Simulation summary

LDA run on orthorhombic MgS₃Zn₂ [Imm2, no. 44] finished: formation energy = -1.09 eV per atom
MACE-MPA-0 (machine-learned potential) run on orthorhombic KRbSe₃ [Cmc2₁, no. 36] finished: formation energy = -0.82 eV per atom
GGA-PBE run on monoclinic Co₂RhRu [C2/m, no. 12] finished: formation energy = 0.14 eV per atom
GGA-PBE run on tetragonal GeSeSnTe [P4/mmm, no. 123] finished: formation energy = -0.21 eV per atom
PBE+U run on hexagonal MnO₉Sr₃Ti₂ [P6₃/mmc, no. 194] finished: formation energy = -3.18 eV per atom
GGA-PBE run on hexagonal tungsten disilicide (WSi₂) [P6/mmm, no. 191] (remark: doubtful: it includes the strain energy of another functional's geometry) finished: formation energy = 0.31 eV per atom [experiment: WSi2 (C11 tetragonal, I4/mmm): formation enthalpy -22 kcal/mol]
LDA run on tetragonal Co₃Nb₂Pt₃ [P-4m2, no. 115] (remark: doubtful: it includes the strain energy of another functional's geometry) finished: formation energy = -0.45 eV per atom
GGA-PBE run on orthorhombic MnO₄V [Cmmm, no. 65] finished: formation energy = -2.05 eV per atom